First-principles data

1T-NbSe<sub>2</sub> (#164) by PBEsol+DMFT -> max. long-lived d moment (PM state) 0.179 μB, max. instantaneous d moment 1.715 μB, quasiparticle mass enhancement 1.131
Ta3Mn (P4/mmm) by PBEsol+DMFT -> max. long-lived d moment (PM state) 0.124 μB, max. instantaneous d moment 1.821 μB, quasiparticle mass enhancement 1.080
LuIrCoIn (#44) by PBEsol+DMFT -> max. long-lived d moment (PM state) 0.370 μB, max. instantaneous d moment 1.490 μB, quasiparticle mass enhancement 1.777
AlNiP (#139) by PBEsol+DMFT -> max. long-lived d moment (PM state) 0.062 μB, max. instantaneous d moment 0.944 μB, quasiparticle mass enhancement 1.138